Computed values

With r2SCAN + T-matrix, we obtain for a Ni substitutional on C in beta-CSi (uncharged) (remark: not checked against measurements) a lowest resonant phonon-scattering frequency (sharp or broad, from the scattering phase shifts) of 3.4 THz.